{"compound": "tetragonal SrRhGeSi2", "space_group": "I4mm", "system": "substitutional Ga impurity at the Si site (GaSi), substituted fraction x = 1/10", "method": "DFT-r2SCAN", "cell length c [Å]": 10.31, "mean dopant–neighbour distance over the 4 closest atoms [Å]": 2.595, "relative variation of the volume per atom [%]": 0.660}
{"compound": "tetragonal BaGaAlS4", "space_group": "P4/nbm", "method": "DFT-HSE06", "theoretical energy gap [eV]": 3.84}
{"compound": "tetragonal AgZn2AlTe4", "space_group": "I-42m", "system": "substitutional In impurity at the Al site (InAl), substituted fraction x = 1/4", "method": "TPSS", "remark": "doubtful: it includes the strain energy of another functional's geometry", "substitution energy [eV]": 0.41}
{"compound": "perovskite ScVO3", "system": "neutral O-site vacancy (v_O) (site 2 of 2), supercell size: 40 atoms, reference: pure elements", "method": "DFT-r2SCAN", "formation energy [eV]": 5.94}
{"compound": "orthorhombic ordered AgTe0.5SSe0.5(010) slab", "space_group": "Cmc21", "system": "thickness t = 8.4 Å", "method": "DFT-HSE06", "electron affinity (EA) [eV]": 3.76}
{"compound": "orthorhombic La4Pt3Cu", "space_group": "Pmm2", "system": "substitutional Pd impurity at the Pt site (PdPt) (site 3 of 3), substituted fraction x = 1/12", "method": "HSE03", "density of electronic states g(E) within roughly 0.4 eV on either side of the Fermi level [states/eV per atom]": 0.712}
{"compound": "rhombohedral CsHSe", "space_group": "R3m", "system": "substitutional Sb impurity at the Se site (SbSe), substituted fraction x = 1/16", "method": "r2SCAN+D3(BJ)", "theoretical widest DOS gap near the Fermi level E_F [eV]": 2.103}
{"compound": "HgZn2SSe2", "space_group": "I-4m2", "method": "AM05", "hole eff. mass (directional harmonic avg.) [m_e]": 0.161, "shear modulus (VRH average) [GPa]": 19.32, "E_VRH [GPa]": 52.32, "stiffness matrix element C11 [GPa]": 90.70, "stiffness matrix element C12 [GPa]": 34.45}
{"compound": "tetragonal ZrIrPtZn(100) slab", "space_group": "I-4m2", "system": "thickness t = 10.2 Å", "method": "DFT-PBEsol", "γ_surf [J/m²]": 2.32}
{"compound": "cubic HfNi4Au", "space_group": "F-43m", "system": "substitutional Li impurity at the Ni site (LiNi), substituted fraction x = 1/16", "method": "DFT-r2SCAN", "density of electronic states g(E) within roughly 0.4 eV on either side of the Fermi level [states/eV per atom]": 0.676}
{"compound": "cubic Cs2LiBiCl6", "space_group": "Fm-3m", "method": "DFT-r2SCAN", "a-axis length [Å]": 10.59}
{"compound": "Au", "space_group": "Fm-3m", "system": "Na substituting for Au, 1 in 27", "method": "DFT-r2SCAN", "a-axis length [Å]": 4.124, "mean dopant–neighbour distance over the 12 closest atoms [Å]": 2.904, "relative variation of the volume per atom [%]": 0.042}
{"compound": "cubic VCr", "space_group": "Fd-3m", "method": "SevenNet-0 (machine-learned potential)", "average volume per atom [Å³ per atom]": 12.3}
{"compound": "Ga2Al3P3Sb2", "space_group": "Imm2", "method": "DFT-HSE06", "average volume per atom [Å³ per atom]": 23.6}
{"compound": "La2BiO2", "space_group": "I4/mmm", "system": "neutral O vacancy, 25-atom cell, from the pure elements", "method": "SCAN+rVV10", "remark": "doubtful: it includes the strain energy of another functional's geometry", "formation energy [eV]": 6.38}
{"compound": "tetragonal ordered WRu3Si1.5Ge0.5", "space_group": "I4mm", "method": "DFT-r2SCAN", "formation energy from the elements [eV atom⁻¹]": -0.37}
{"compound": "rhombohedral HfSe2", "space_group": "R-3m", "system": "freestanding sheet, 2-layer", "method": "r2SCAN+D3(BJ)", "electron affinity (EA) [eV]": 5.02}
{"compound": "monoclinic Nb2Ti3C5(100) slab", "space_group": "C2/m", "system": "thickness t = 13.3 Å", "method": "DFT-PBEsol", "electron work function [eV]": 3.87}
{"compound": "monoclinic Ta3MoN4", "space_group": "P2/m", "system": "substitutional C impurity at the N site (CN) (next to 1 Mo and 5 Ta), substituted fraction x = 1/16", "method": "DFT-r2SCAN", "substitution energy [eV]": 1.15}
{"compound": "hexagonal CsNiBr3(11-20) slab", "space_group": "P63/mmc", "system": "thickness t = 11.1 Å", "method": "DFT-HSE06", "electron affinity (EA) [eV]": 3.61}
{"compound": "kesterite Cu2ZnSnSe4", "space_group": "I-4", "measured": "band gap = 1.05 eV (single crystal, electrolyte electroreflectance)", "method": "sX-LDA", "theoretical widest DOS gap near the Fermi level E_F [eV]": 0.888, "theoretical ε(lowest unoccupied) − ε(highest occupied) [eV]": 0.888}
{"compound": "tetragonal Ti4Ga5Sn", "space_group": "P4/m", "method": "DFT-r2SCAN", "density of electronic states g(E) within roughly 0.4 eV on either side of the Fermi level [states/eV per atom]": 0.483}
{"compound": "Fe5Si3", "space_group": "P63/mcm", "system": "Ru substituting for Fe (8-fold site), 1 in 20", "method": "DFT-r2SCAN", "density of electronic states g(E) within roughly 0.4 eV on either side of the Fermi level [states/eV per atom]": 0.693, "spin polarisation near the Fermi level [%]": -61.09, "total spin moment m_s of the cell [Bohr magnetons]": 37.31, "max. atomic spin moment m_s [Bohr magnetons]": 2.360}
{"compound": "tetragonal Sr3Ir4Sn4", "space_group": "I-42m", "system": "neutral Sn on the Ir site (SnIr), supercell size: 33 atoms, reference: pure elements", "method": "DFT-PBEsol", "formation energy [eV]": 0.98}
{"compound": "MgAgCu2", "space_group": "I-4m2", "system": "(100) surface, 7.7 Å film", "method": "DFT-r2SCAN", "γ_surf [J/m²]": 1.21}
{"compound": "SrInAlS4", "space_group": "P4/nbm", "method": "DFT-HSE06", "stiffness matrix element C44 [GPa]": 15.12, "Hill-averaged Poisson ratio": 0.263, "v_L (polycrystal) [km s⁻¹]": 4.279, "shear sound speed (polycrystalline) [km s⁻¹]": 2.426, "Debye temperature from elastic constants [K]": 272.5}
{"compound": "trigonal ZrSnS2Te2", "space_group": "P3m1", "system": "substitutional Ga impurity at the Sn site (GaSn) (next to 6 S), substituted fraction x = 1/8", "method": "DFT (LDA)", "density of electronic states g(E) within roughly 0.4 eV on either side of the Fermi level [states/eV per atom]": 0.336}
{"compound": "tetragonal YTi2Ir2(100) slab", "space_group": "I4/mmm", "system": "thickness t = 4.2 Å", "method": "DFT-r2SCAN", "density of electronic states g(E) within roughly 0.2 eV on either side of the Fermi level [states/eV per atom]": 1.095}
{"compound": "tetragonal BaAgSb(100) slab", "space_group": "I41md", "system": "thickness t = 4.7 Å", "method": "DFT-HSE06", "IP [eV]": 2.62}
{"compound": "TiTaCr4", "space_group": "F-43m", "system": "Nb substituting for Ti, 1 in 4", "method": "DFT-PBEsol", "density of electronic states g(E) within roughly 0.4 eV on either side of the Fermi level [states/eV per atom]": 0.852}
{"compound": "tetragonal IrPdNi4Ge4Si2", "space_group": "I4mm", "method": "MACE-MPA-0 (machine-learned potential)", "B_0 [GPa]": 126}
{"compound": "tetragonal Ir8Pt(101) slab", "space_group": "I4/mmm", "system": "thickness t = 13.9 Å", "method": "WC", "density of electronic states g(E) within roughly 0.2 eV on either side of the Fermi level [states/eV per atom]": 1.181}